Simulation summary

| Compound | Symmetry | Case | Method | Remark | γ_surf [J/m²] | observed |
|---|---|---|---|---|---|---|
| AuAl | P21/m | (100) slab, slab thickness = 12.8 Å | PBE+D3(BJ) | doubtful: it includes the strain energy of another functional's geometry | 1.68 | - |
| Ga3As2Sb | Imm2 | (100) slab, slab thickness = 4.1 Å | PET-OMat-S (machine-learned potential) | - | 0.40 | - |
| TiNiSi2 | Pmn21 | (100) slab, slab thickness = 9.5 Å | SevenNet-l3i5 (machine-learned potential) | - | 1.28 | - |
| PtAs | P63/mmc | (11-20) slab, slab thickness = 7.8 Å | PET-MAD-S 1.6 (machine-learned potential) | - | 0.71 | - |
| CuPt-ordered InAlP2 | R3m | (11-20) surface, 4.0 Å film | DFT-PBE | - | 0.55 | - |
| wolframite-type manganese molybdate | - | (001) slab, slab thickness = 9.9 Å | MACE-MPA-0 (machine-learned potential) | not the ground state | 0.71 | - |
| IrPt | C2/m | (100) slab, slab thickness = 9.0 Å | DFT-PBE | - | 1.81 | - |
| Si2CGe | P3m1 | (11-20) surface, 3.4 Å film | DFT-PBE | doubtful: it includes the strain energy of another functional's geometry | 0.31 | - |
| ScGa | Pm-3m | (110) slab, slab thickness = 4.7 Å | DFT-PBEsol | doubtful: it includes the strain energy of another functional's geometry | 1.35 | - |
| orthorhombic NiGe | Pnma | (001) surface, 8.5 Å film | PET-OMat-S (machine-learned potential) | - | 1.25 | - |
| chalcopyrite copper indium diselenide | - | (110) slab, slab thickness = 6.1 Å | DFT (LDA) | doubtful: it includes the strain energy of another functional's geometry | 0.54 | - |
| TiSnO4 | I-4m2 | (100) surface, 7.8 Å film | PET-MAD-S 1.6 (machine-learned potential) | - | 0.85 | - |
| InScO3 | C2/m | (100) surface, 17.2 Å film | DFT (LDA) | doubtful: it includes the strain energy of another functional's geometry | 1.33 | - |
| 2H delafossite GaCuO2 | - | (10-10) slab, slab thickness = 13.1 Å | SevenNet-0 (machine-learned potential) | - | 0.59 | - |
| Cu | Fm-3m | (110) surface, 3.8 Å film | DFT-PBEsol | - | 1.88 | Cu (Fm-3m): mean surface energy = 1.7 J/m² (solid-vapor) |
| Ru2Si | Pnma | (001) slab, slab thickness = 11.1 Å | DFT-PBEsol | - | 2.69 | - |
| FeB-type YNi | - | (001) slab, slab thickness = 8.1 Å | DFT-PBE | doubtful: it includes the strain energy of another functional's geometry | 1.31 | - |
| B2 MgY | - | (110) slab, slab thickness = 13.4 Å | DFT-PBEsol | doubtful: it includes the strain energy of another functional's geometry | 1.03 | - |
| FeNiB | Fmmm | (110) slab, slab thickness = 5.3 Å | DFT-r2SCAN | doubtful: it includes the strain energy of another functional's geometry | 2.38 | - |
| Cs2Pt3S2Se2 | Fmm2 | (110) slab, slab thickness = 5.6 Å | DFT-PBEsol | - | 0.74 | - |
| BaAg2As2 | I4/mmm | (100) slab, slab thickness = 4.5 Å | DFT-PBEsol | - | 0.74 | - |
| zinc-blende gallium phosphide | - | (110) slab, slab thickness = 7.8 Å | DFT-r2SCAN | - | 0.89 | surface energy = 0.94 J/m² ((110) face, fracture energy, fracture experiments) |
| ZrNbC2 | R-3m | (11-20) slab, slab thickness = 8.0 Å | SevenNet-0 (machine-learned potential) | - | 2.87 | - |
| Ga2Al3P3As2 | Imm2 | (100) slab, slab thickness = 5.9 Å | PW91 | doubtful: it includes the strain energy of another functional's geometry | 0.82 | - |
| WRuO4 | Cmmm | (010) slab, slab thickness = 13.7 Å | PW91 | - | 0.99 | - |
| C49 TiSi2 | Cmcm | (001) surface, 7.2 Å film | DFT-PBEsol | doubtful: it includes the strain energy of another functional's geometry | 1.88 | - |
| bcc iron | Im-3m | (111) slab, slab thickness = 11.3 Å | DFT-PBEsol | - | 3.20 | Fe (δ, Im-3m): mean surface energy = 2.08 J/m² (polycrystal) |
| Cu2Al3 | P-3m1 | (0001) slab, slab thickness = 5.0 Å | DFT-PBEsol | - | 1.30 | - |
| MgSiN2 | P3m1 | (11-20) surface, 6.2 Å film | DFT-PBEsol | - | 1.09 | - |
| FeB-type titanium monosilicide | - | (010) slab, slab thickness = 9.1 Å | DFT (LDA) | doubtful: it includes the strain energy of another functional's geometry | 2.34 | - |
| Ga2AlAsSb2 | Imm2 | (010) slab, slab thickness = 6.4 Å | DFT-PBE | - | 0.53 | - |
| HgMgTe2 | R3m | (11-20) surface, 6.9 Å film | SevenNet-0+D3(BJ) (machine-learned potential) | - | 0.39 | - |